Computed values

| Formula | Case | Functional | Remark | Isotropic ²⁷Al HFCC [MHz] | ²⁷Al dipolar hyperfine coupling b (A_∥ = a_iso + 2b) [MHz] |
|---|---|---|---|---|---|
| 2H-AlN | Mg–Li defect pair (MgAl–LiAl), charge -1, spin 1, about Cs symmetry, nucleus: Al with 4 N at 1.85 to 1.91 Å, 1.85 Å from the atom with the most spin, mean of 2 alike | HSE06 | the isotropic part lacks core polarization | -14.4 | 0.56 |
| alpha-Al₂O₃ | interstitial Co (Coᵢ), charge +1, spin 1, about S6 symmetry, nucleus: Al with 6 O at 1.83 to 2.03 Å, 2.81 Å from the atom with the most spin, mean of 6 alike | r2SCAN on HSE06 geometries | the isotropic part lacks core polarization | -0.80 | 0.84 |